{"compound": "TiCoPtAl", "space_group": "F-43m", "method": "PET-OMat-S (machine-learned potential)", "bulk modulus [GPa]": 172}